DFT results

Formula, Case, Method, Cell volume normalised by the number of cation sites [Å³], Mean biaxial stress (tension positive) [GPa]
"Hf0.5Zr0.5O2, tetragonal, S.G. P42/nmc, cation sites 6.25% La and 6.25% Ta", "-2% biaxial strain relative to the polar phase's (001) plane, lowest-energy orientation for this phase, one Hf14Zr14La2Ta2O64 SQS cell", r2SCAN+rVV10, 33.65, -3.6